Computed values

monoclinic CsNaNb2O6 (Pm); PBEsol (remark: doubtful: it relaxed to a cell whose proportions differ from the given one's by over 8%); atomic volume 15.2 A^3/atom
tetragonal CsKS (P4_2/mmc); HSE06; ρ 2.790 g/cc; mean NN distance 3.404 Å; lattice parameter a 5.559 Å; c lattice constant 7.861 Å; average K-site bond length (4 nearest neighbors) 3.404 Å
CoNiIn2 (P4/mmm); r2SCAN; net spin moment 0.29 μ_B/atom
trigonal Sc3PtZn2 (P-3m1); SOGGA11; atomic volume 19.1 A^3/atom
LiBiS2 (R-3m), +0.75% biaxial strain in the (0001) plane; GW (G0W0 from PBE); calculated minimum direct band gap 1.936 eV
hexagonal Ni2InSn (P6_3/mmc); LAK; average DOS within approximately ±0.2 eV of the Fermi level 0.354 states/eV per atom
rhombohedral CaZn3SeTe3 (R3m); r2SCAN (remark: without LO-TO splitting); highest Γ-point phonon frequency 233 cm^-1
hexagonal BaMgAg (P-6m2); PET-OMAD-S (machine-learned potential); lowest optical-branch frequency at the BZ center (negative for an imaginary mode) 65.03 cm^-1
Ag3NbS3Se (R3m); r2SCANh+SOC; atomic volume 28.4 A^3/atom
rhombohedral Lu2AsBi (R-3m), +1.2% isotropic strain within the (0001) plane; HISS; lowest optical-branch frequency at the BZ center (negative for an imaginary mode) 82.56 cm^-1
cubic MgZrIrGa (F-43m); SG4; bulk modulus 152 GPa
trigonal Ce2O2Se (P-3m1); PBEsol; lowest optical-branch frequency at the BZ center (negative for an imaginary mode) 108.3 cm^-1
SrZn2SnSi (I4mm), on the lattice of SrZn2GaSi; r2SCAN; mean NN distance 2.646 Å; average Sn-site bond length (5 nearest neighbors) 2.619 Å
monoclinic Ti4GaSn (C2/m); r2SCAN; average DOS within approximately ±0.2 eV of the Fermi level 0.588 states/eV per atom; free-carrier plasma energy averaged over all directions 3.389 eV; orientation-averaged ρλ product 17.36 10⁻¹⁶ Ω m²
CsNa2TlCl4 (P2/m); r2SCAN (remark: without LO-TO splitting); highest Γ-point phonon frequency 176 cm^-1
cubic Al4As3Bi (P-43m); PBEsol; calculated E_g 0.30 eV
tetragonal Mn2VAl3 (P4/mmm); MACE-MPA-0 (machine-learned potential); lowest optical-branch frequency at the BZ center (negative for an imaginary mode) 121.1 cm^-1
tetragonal Be2CuAlTe4 (I-42m); HSE06 (remark: without LO-TO splitting); highest Γ-point phonon frequency 477 cm^-1
cubic MgHf3O4 (Pm-3m), constrained to the MgHf3N4 lattice; HSE06 (remark: without LO-TO splitting); highest Γ-point phonon frequency 417 cm^-1
rhombohedral Hg6MgS2Se5 (R3m); PBEsol; elastic stiffness coefficient c44 12.35 GPa; Poisson's ratio (Voigt–Reuss–Hill average) 0.374; longitudinal wave velocity of the polycrystalline aggregate 3.141 km s⁻¹; aggregate shear-wave velocity V_S 1.408 km s⁻¹; Debye temperature from elastic wave velocities 156.8 K
triclinic GaPS2TeSe (P1), constrained to the AlPS2TeSe lattice; PBEsol+D3(BJ); calculated E_g 1.22 eV
monoclinic TaWRu4Pt2 (C2/m); r2SCAN; average Pt-site bond length (12 nearest neighbors) 2.742 Å
CH5NO2 (Pc); rVV10 (remark: without LO-TO splitting); highest Γ-point phonon frequency 3128 cm^-1
CaCo2O6 (P-31m); PET-OMat-S (machine-learned potential); atomic volume 11.5 A^3/atom